Simulation summary

formula & symmetry & functional & formation enthalpy [eV per atom] & measured \\
\hline
CaGa6 & P4/mmm & r2SCAN meta-GGA & -0.29 & - \\
AgHf3Te6 & P-31m & r2SCAN+rVV10 & -0.82 & - \\
ZrSi2O6 & C2/c & r2SCAN meta-GGA & -3.23 & - \\
Al2Te3 & Cc & HSE06 hybrid DFT & -0.57 & Al2Te3 (phase not stated): formation enthalpy = -78 kcal/mol (298 K, combustion microbomb calorimetry) \\